Calculated properties

Compound, Symmetry, System, Method, Average volume per atom [Å^3/atom]
PbHgS2, R3m, under 1.5 GPa pressure, PET-MAD-S 1.6+D3(BJ) (machine-learned potential), 23.1
Ge13Sn3, Cm, -, PBE, 26.2